| formula | space group | case | theory | ΔE_f [eV] |
|---|---|---|---|---|
| Rh3MnMg2 | P4/mmm, no. 123 | neutral magnesium vacancy, 24-atom cell, from the pure elements | r2SCAN | 3.32 |